{"formula": "rhombohedral bismuth telluride", "sg": "#166", "case": "Ge_Te, occupying the 6c position, with site-to-neighbor distances to 3 Bi and 2 Te averaging 3.36 Å", "xc": "DD-RSH-CAM", "remark": "a further charge may be stable; a charge may not be stable; this method missed its lab check", "max. stable charge state q [e]": 4}
{"formula": "4H-SiC(0001), with one OH on each top Si atom", "case": "band of the rock of CH3 bonded to N (mixed with the antisymmetric N-C stretch of CH3 bonded to N; the lower in wavenumber of 2 such; 9 modes per cell) at the reacting site after the step O-H* + Hf(NMe2)4 → O-Hf(NMe2)3* + HNMe2, 1.0 nm² cell", "xc": "r2SCAN+rVV10", "remark": "an idealized termination; the product may have lower forms", "relative contribution of the named vibration to the band [%]": 74}
{"formula": "polar o-ZrO2 with 6.25% of the cations replaced by Sn", "case": "(001) film, +2% epitaxial strain, one Zr30Sn2O64 SQS supercell", "xc": "r2SCAN+rVV10", "cell volume normalised by the number of cation sites [Å3]": 34.93, "mean polar displacement of the anions from their fluorite sites [angstrom]": 0.241, "half the trace of the in-plane stress tensor (tensile positive) [GPa]": 7.2}
{"formula": "CH3CH(CH3)OH* → CH3CH(CH2)OH* + H* on Rh(111) with 2.5 Me-amd per nm²", "case": "1.57 nm² cell, Me-amd: N,N'-dimethylacetamidinate", "xc": "optB88-vdW//rev-vdW-DF2", "remark": "the same calculation in rev-vdW-DF2 missed its lab check on clean surfaces' barriers; it binds differently on the clean surface; the clean surface's cell may differ in width", "ΔΔE_TS (covered − clean, each vs. gas phase) [eV]": 0.02}
{"formula": "Zn-doped rock-salt CaO (2 Zn replacing Ca in 16 formula units)", "case": "one quasi-random cell, stress-free, space group Fmm2, pseudocubic axes a ≤ b ≤ c, single domain at 0 K and fixed strain", "xc": "r2SCAN+rVV10 with PBEsol's Born charges and ε∞", "remark": "not checked against measurements; functionals disagree on whether it's polar", "a-axis relative permittivity between −1 and +1 MV/cm": 31.1, "a-axis polarisation induced by a field of 1 MV/cm [μC/cm2]": 2.67, "energy stored per unit volume at 1 MV/cm in the a direction [J/cm³]": 1.28}
{"formula": "a bilayer of WSiGeN4 (N-Si-N-W-N-Ge-N from the bottom) in AbBcBbA AbBcBbA stacking", "case": "sites lettered from the bottom, anions in capitals", "xc": "rev-vdW-DF2", "remark": "not checked against measurements", "E − E(AbBcBbA BcCaCcB) [meV per unit cell]": 57.85, "spacing of the atomic planes bounding the van der Waals gap [angstrom]": 3.467, "electrostatic potential difference (vacuum above minus vacuum below) [mV]": -991.0}
{"formula": "InGaZnO4 (IGZO)", "case": "primary knock-on oxygen atom, layered, Ga/Zn ordered, cell edges b < a < c, bound to 1 Ga and 3 In, 182 atoms in the cell, 0 K, PKA direction some 3° off [010] (43° from the nearest bond direction), aimed 0.2 Å wide of the O atom 3.3 Å ahead, one 15.7 eV recoil trajectory", "xc": "PBEsol on r2SCAN geometries", "remark": "not checked against measurements; may depend on the k-points and the cell's size", "E_stored (relaxed defect configuration) [eV]": 4.78}
{"formula": "clean (010)-oriented β-Ga2O3 slab", "case": "reaction GaCl3* + NMe3(g) → GaCl3(NMe3)* at a top Ga atom (originally bonded to 3 O), lateral cell area of 1.37 nm²", "xc": "r2SCAN+rVV10", "remark": "not checked against measurements; a state may be metastable; the surface is metastable, as it has a lower form", "reaction energy ΔE for taking up the ligand [eV]": -0.89}
{"formula": "α-alumina", "case": "S_O, charge state +4, off-site S (interstitial–vacancy-like), free-carrier scattering neglected, directionally averaged", "xc": "HSE06 (partly with r2SCAN force constants) + T-matrix and Boltzmann transport", "remark": "the same calculation in r2SCAN missed its lab check on dopants that give free carriers; the defect's scattering is probably a little low", "defect density required to reduce the lattice thermal conductivity by 10% at 300 K [per cm³]": 1.4e+19, "defect density required to reduce the lattice thermal conductivity by 50% at 300 K [per cm³]": 1.9e+20}
{"formula": "zinc-blende gallium arsenide", "case": "As_Ga–V_Ga, total spin moment of 1 μB in the 0 charge state and 0 μB in the -1 charge state", "xc": "r²SCAN", "remark": "depends on the cell's size; this method missed its lab check", "(0/-) CTL above the VBM [eV]": 0.20, "(0/-) CTL below the CBM [eV]": 0.76}
{"formula": "2H-MoS2", "sg": "P63/mmc", "case": "C on S's site next to Se on S's site, 2H polytype, at the measured lattice, charge 0, C3v symmetry, local vibrational mode: the 3rd highest of 3, mostly of atoms other than the defect's C, 2-fold degenerate, in a phonon gap", "xc": "PBEsol", "remark": "its lab check passed, but had no case like this", "harmonic vibrational frequency [cm-1]": 243}
{"formula": "zinc-blende boron nitride", "case": "C_B–S_N, charge +1, spin 1/2, about C3v symmetry, nucleus: N with 4 B at 1.53 to 1.58 Å, 4.39 Å from the atom with the most spin, mean of 3 alike", "xc": "HSE06", "a_iso(¹⁴N) [MHz]": 4.23, "¹⁴N anisotropic hyperfine constant b (A∥ = a + 2b) [MHz]": 0.45, "site spin magnetisation (Voronoi-cell integration) [electrons]": 0.010, "s contribution to the site's PAW-sphere spin magnetisation [electrons]": 0.001, "p-projected spin magnetization within the atom's PAW sphere [electrons]": 0.004}